First-principles data

Mn6RuIr (P4/m, tetragonal) was studied in r2SCAN, where its average volume of manganese atoms by Bader partitioning equals 11.8 Å³, its average volume of ruthenium atoms by Bader partitioning equals 18.7 Å³ and its average volume of iridium atoms by Bader partitioning equals 21.0 Å³. α-TiNBr was studied in r²SCAN+rVV10, where its average volume of titanium atoms by Bader partitioning equals 7.9 Å³, its average volume of nitrogen atoms by Bader partitioning equals 13.5 Å³ and its average volume of bromine atoms by Bader partitioning equals 33.3 Å³. Within r2SCAN, SnNbF6 (C2/m, monoclinic) is found to have an average volume of tin atoms by Bader partitioning of 20.8 Å³, an average volume of niobium atoms by Bader partitioning of 10.7 Å³ and an average volume of fluorine atoms by Bader partitioning of 17.3 Å³. Sm2Pd2Cd (P4/mbm, tetragonal) was studied in r2SCAN, where its average volume of samarium atoms by Bader partitioning equals 19.2 Å³, its average volume of palladium atoms by Bader partitioning equals 24.6 Å³ and its average volume of cadmium atoms by Bader partitioning equals 26.5 Å³. Within r2SCAN, Sr2RhSi3 (Fmmm, orthorhombic) is found to have an average volume of strontium atoms by Bader partitioning of 19.2 Å³, an average volume of rhodium atoms by Bader partitioning of 27.6 Å³ and an average volume of silicon atoms by Bader partitioning of 24.1 Å³. Ti3Zn2In (P4/mmm, tetragonal) was studied in r2SCAN, where its average volume of titanium atoms by Bader partitioning equals 12.8 Å³, its average volume of zinc atoms by Bader partitioning equals 19.1 Å³ and its average volume of indium atoms by Bader partitioning equals 23.6 Å³. Within r2SCAN, V2Ru3Ir3 (Pm) is found to have an average volume of vanadium atoms by Bader partitioning of 8.7 Å³, an average volume of ruthenium atoms by Bader partitioning of 14.1 Å³ and an average volume of iridium atoms by Bader partitioning of 16.4 Å³. Na2Rh3O6 (C2/m, monoclinic) was studied in r2SCAN, where its average volume of sodium atoms by Bader partitioning equals 8.0 Å³, its average volume of rhodium atoms by Bader partitioning equals 12.0 Å³ and its average volume of oxygen atoms by Bader partitioning equals 12.7 Å³. MgSnSe2 (R-3m, rhombohedral) was studied in r2SCAN, where its average volume of magnesium atoms by Bader partitioning equals 6.5 Å³, its average volume of tin atoms by Bader partitioning equals 23.1 Å³ and its average volume of selenium atoms by Bader partitioning equals 33.6 Å³. C6H16N6NiS2 (P-1, triclinic) was studied in r²SCAN+rVV10, where its average volume of nickel atoms by Bader partitioning equals 15.0 Å³, its average volume of carbon atoms by Bader partitioning equals 7.9 Å³, its average volume of nitrogen atoms by Bader partitioning equals 12.8 Å³, its average volume of hydrogen atoms by Bader partitioning equals 5.5 Å³ and its average volume of sulfur atoms by Bader partitioning equals 27.4 Å³. Mg2CoWO6 (P21/c, monoclinic) was studied in r²SCAN+U, where its average volume of magnesium atoms by Bader partitioning equals 4.9 Å³, its average volume of cobalt atoms by Bader partitioning equals 9.2 Å³, its average volume of tungsten atoms by Bader partitioning equals 8.4 Å³ and its average volume of oxygen atoms by Bader partitioning equals 12.6 Å³. Within r²SCAN+U, CsK2Mo3F12 (R-3m, rhombohedral) is found to have an average volume of cesium atoms by Bader partitioning of 32.0 Å³, an average volume of potassium atoms by Bader partitioning of 22.8 Å³, an average volume of molybdenum atoms by Bader partitioning of 12.9 Å³ and an average volume of fluorine atoms by Bader partitioning of 16.6 Å³. Within r²SCAN+rVV10, NbNiSe2 (P21/c, monoclinic) is found to have an average volume of nickel atoms by Bader partitioning of 11.6 Å³, an average volume of niobium atoms by Bader partitioning of 13.6 Å³ and an average volume of selenium atoms by Bader partitioning of 26.1 Å³. Ba6IrAu2 (Pnnm, orthorhombic) was studied in r2SCAN, where its average volume of barium atoms by Bader partitioning equals 45.0 Å³, its average volume of iridium atoms by Bader partitioning equals 46.1 Å³ and its average volume of gold atoms by Bader partitioning equals 52.7 Å³. Within r2SCAN, Yb4Hf3O12 (P-1, triclinic) is found to have an average volume of ytterbium atoms by Bader partitioning of 12.1 Å³, an average volume of hafnium atoms by Bader partitioning of 10.2 Å³ and an average volume of oxygen atoms by Bader partitioning of 13.5 Å³. Within r²SCAN+rVV10, Fr5CuO2Se (P4/mmm, tetragonal) is found to have an average volume of francium atoms by Bader partitioning of 42.2 Å³, an average volume of copper atoms by Bader partitioning of 26.1 Å³, an average volume of oxygen atoms by Bader partitioning of 16.5 Å³ and an average volume of selenium atoms by Bader partitioning of 51.7 Å³. ScTa2C3 (Immm, orthorhombic) was studied in r2SCAN, where its average volume of scandium atoms by Bader partitioning equals 8.5 Å³, its average volume of tantalum atoms by Bader partitioning equals 10.9 Å³ and its average volume of carbon atoms by Bader partitioning equals 12.7 Å³. Within r²SCAN+rVV10, SbS24I3 (R3m, rhombohedral) is found to have an average volume of antimony atoms by Bader partitioning of 26.6 Å³, an average volume of sulfur atoms by Bader partitioning of 25.3 Å³ and an average volume of iodine atoms by Bader partitioning of 45.1 Å³. Within r²SCAN+rVV10, Nd(NH2SO3)3·2H2O (P-1, triclinic) is found to have an average volume of neodymium atoms by Bader partitioning of 15.7 Å³, an average volume of nitrogen atoms by Bader partitioning of 15.0 Å³, an average volume of hydrogen atoms by Bader partitioning of 2.6 Å³, an average volume of sulfur atoms by Bader partitioning of 3.9 Å³ and an average volume of oxygen atoms by Bader partitioning of 16.4 Å³. Within r²SCAN+rVV10, La5AuS4 (C2/m, monoclinic) is found to have an average volume of lanthanum atoms by Bader partitioning of 22.7 Å³, an average volume of gold atoms by Bader partitioning of 35.5 Å³ and an average volume of sulfur atoms by Bader partitioning of 28.3 Å³. AgMnF4 (P21/c, monoclinic) was studied in r²SCAN+U, where its average volume of silver atoms by Bader partitioning equals 18.8 Å³, its average volume of manganese atoms by Bader partitioning equals 7.8 Å³ and its average volume of fluorine atoms by Bader partitioning equals 12.9 Å³. SrLa2O4 (Cmcm, orthorhombic) was studied in r2SCAN, where its average volume of strontium atoms by Bader partitioning equals 17.7 Å³, its average volume of lanthanum atoms by Bader partitioning equals 19.0 Å³ and its average volume of oxygen atoms by Bader partitioning equals 16.5 Å³. Within r²SCAN+rVV10, Ba2La2Se5 (Cmce) is found to have an average volume of barium atoms by Bader partitioning of 27.7 Å³, an average volume of lanthanum atoms by Bader partitioning of 21.6 Å³ and an average volume of selenium atoms by Bader partitioning of 34.6 Å³. Within r²SCAN+rVV10, Sr4Se3 (R-3m, rhombohedral) is found to have an average volume of strontium atoms by Bader partitioning of 24.1 Å³ and an average volume of selenium atoms by Bader partitioning of 41.8 Å³. Li4Pt (I4/m, tetragonal) was studied in r2SCAN, where its average volume of lithium atoms by Bader partitioning equals 3.8 Å³ and its average volume of platinum atoms by Bader partitioning equals 58.0 Å³. Within r2SCAN, Nb3PdAg (I4mm) is found to have an average volume of niobium atoms by Bader partitioning of 16.5 Å³, an average volume of palladium atoms by Bader partitioning of 18.5 Å³ and an average volume of silver atoms by Bader partitioning of 18.1 Å³. Within r²SCAN+U+rVV10, K4W2OCl10 (I4/mmm, tetragonal) is found to have an average volume of potassium atoms by Bader partitioning of 21.0 Å³, an average volume of tungsten atoms by Bader partitioning of 12.6 Å³, an average volume of oxygen atoms by Bader partitioning of 13.6 Å³ and an average volume of chlorine atoms by Bader partitioning of 30.3 Å³. Within r2SCAN, MgAu6Zn8 (R-3, rhombohedral) is found to have an average volume of magnesium atoms by Bader partitioning of 5.9 Å³, an average volume of gold atoms by Bader partitioning of 23.7 Å³ and an average volume of zinc atoms by Bader partitioning of 14.2 Å³. Within r2SCAN, UCu2P2 (P-3m1, trigonal) is found to have an average volume of uranium atoms by Bader partitioning of 19.6 Å³, an average volume of copper atoms by Bader partitioning of 12.8 Å³ and an average volume of phosphorus atoms by Bader partitioning of 19.6 Å³. Within r2SCAN, TaRh2Au (P4/mmm) is found to have an average volume of tantalum atoms by Bader partitioning of 12.6 Å³, an average volume of rhodium atoms by Bader partitioning of 15.6 Å³ and an average volume of gold atoms by Bader partitioning of 17.3 Å³. Within r2SCAN, CaMnTi2N4 (Cmcm, orthorhombic) is found to have an average volume of calcium atoms by Bader partitioning of 11.3 Å³, an average volume of manganese atoms by Bader partitioning of 8.6 Å³, an average volume of titanium atoms by Bader partitioning of 8.0 Å³ and an average volume of nitrogen atoms by Bader partitioning of 13.0 Å³. Within r2SCAN, Sr2Fe4CP3 (Amm2, orthorhombic) is found to have an average volume of strontium atoms by Bader partitioning of 18.4 Å³, an average volume of iron atoms by Bader partitioning of 11.5 Å³, an average volume of carbon atoms by Bader partitioning of 15.3 Å³ and an average volume of phosphorus atoms by Bader partitioning of 22.3 Å³.